formula, case, method, remark, tensile (+) or compressive (−) surface stress along the cell's 5.01 Å axis [N/m], surface stress perpendicular to the 5.01 Å cell edge (tensile positive) [N/m], surface shear stress magnitude along the 5.01 Å cell vector [N/m]
"free-standing HfO2 slab (parent phase: polar orthorhombic Pca21, orientation: (001), cation layers: 8)", "c as polar axis, F⁻ bound to the positive polar surface and F on O sites of the negative one, areal density 1 per 26 Å² each", r²SCAN+rVV10, not checked against measurements, 2.02, -0.49, 2.57